DFT results

formula, symmetry, theory, result
orthorhombic ordered Ba0.75Sr0.25, Cmcm, r2SCAN, stiffness coefficient c44 3.0 GPa; stiffness coefficient c55 9.8 GPa; stiffness coefficient c66 10.0 GPa
triclinic AgSbP2S6, P-1, r2SCAN+rVV10, stiffness coefficient c24 5.7 GPa; stiffness coefficient c25 1.7 GPa; stiffness coefficient c26 0.7 GPa; stiffness coefficient c34 10.3 GPa; stiffness coefficient c35 -3.2 GPa; stiffness coefficient c36 1.8 GPa
monoclinic AcN2, C2/c, r2SCAN, stiffness coefficient c44 68.0 GPa; stiffness coefficient c55 56.6 GPa; stiffness coefficient c66 36.6 GPa; stiffness coefficient c15 -30.4 GPa; stiffness coefficient c25 21.1 GPa; stiffness coefficient c35 -6.4 GPa
Sc4NiPt2Zn, R-3m, r2SCAN, stiffness coefficient c11 189 GPa; stiffness coefficient c12 98.4 GPa; stiffness coefficient c13 87.8 GPa; stiffness coefficient c33 196 GPa; stiffness coefficient c44 30.7 GPa; stiffness coefficient c14 -13.0 GPa
Mn2O(PO4), C2/c, r2SCAN+U, stiffness coefficient c11 184 GPa; stiffness coefficient c12 127 GPa; stiffness coefficient c13 89.1 GPa; stiffness coefficient c22 269 GPa; stiffness coefficient c23 101 GPa; stiffness coefficient c33 195 GPa
rhombohedral Ba2La2ZnW2O12, R-3, r2SCAN, stiffness coefficient c11 213 GPa; stiffness coefficient c12 94.2 GPa; stiffness coefficient c13 66.2 GPa; stiffness coefficient c33 162 GPa; stiffness coefficient c44 47.7 GPa; stiffness coefficient c14 13.9 GPa
triclinic Bi3W2SbO12, P1, r2SCAN, stiffness coefficient c11 144 GPa; stiffness coefficient c12 0.8 GPa; stiffness coefficient c13 53.2 GPa; stiffness coefficient c22 109 GPa; stiffness coefficient c23 26.5 GPa; stiffness coefficient c33 90.4 GPa
orthorhombic PbBi2Nb2O9 (lead bismuth niobate), Cmc2_1, r2SCAN, stiffness coefficient c11 110 GPa; stiffness coefficient c12 53.6 GPa; stiffness coefficient c13 30.9 GPa; stiffness coefficient c22 176 GPa; stiffness coefficient c23 10.8 GPa; stiffness coefficient c33 125 GPa
Ba5Pd2Au, I4/mcm, r2SCAN, stiffness coefficient c11 39.9 GPa; stiffness coefficient c12 18.5 GPa; stiffness coefficient c13 16.6 GPa; stiffness coefficient c33 35.1 GPa; stiffness coefficient c44 5.0 GPa; stiffness coefficient c66 11.1 GPa
Rb2TiSi6O15, Cc, r2SCAN, stiffness coefficient c46 -8.2 GPa
tetragonal Nb4FeBi2, I4/mcm, r2SCAN, stiffness coefficient c11 171 GPa; stiffness coefficient c12 53.9 GPa; stiffness coefficient c13 80.8 GPa; stiffness coefficient c33 244 GPa; stiffness coefficient c44 57.2 GPa; stiffness coefficient c66 60.1 GPa
C12H34Cl2N4O2P2Pt, P-1, r2SCAN+rVV10, stiffness coefficient c11 18.0 GPa; stiffness coefficient c12 9.3 GPa; stiffness coefficient c13 9.2 GPa; stiffness coefficient c22 20.4 GPa; stiffness coefficient c23 13.0 GPa; stiffness coefficient c33 24.9 GPa
monoclinic CsCaCuH4, P2_1/m, r2SCAN, stiffness coefficient c11 49.0 GPa; stiffness coefficient c12 13.5 GPa; stiffness coefficient c13 11.1 GPa; stiffness coefficient c22 48.3 GPa; stiffness coefficient c23 13.3 GPa; stiffness coefficient c33 49.8 GPa
La3ZnSi3, Imm2, r2SCAN, stiffness coefficient c11 148 GPa; stiffness coefficient c12 48.5 GPa; stiffness coefficient c13 31.4 GPa; stiffness coefficient c22 118 GPa; stiffness coefficient c23 43.7 GPa; stiffness coefficient c33 139 GPa
GaSe2, P-1, r2SCAN+rVV10, stiffness coefficient c44 16.7 GPa; stiffness coefficient c55 11.1 GPa; stiffness coefficient c66 12.5 GPa; stiffness coefficient c14 0.6 GPa; stiffness coefficient c15 4.9 GPa; stiffness coefficient c16 2.0 GPa
rhombohedral Ti3NbC2, R-3m, r2SCAN, stiffness coefficient c11 327 GPa; stiffness coefficient c12 102 GPa; stiffness coefficient c13 79.4 GPa; stiffness coefficient c33 269 GPa; stiffness coefficient c44 18.3 GPa; stiffness coefficient c14 39.9 GPa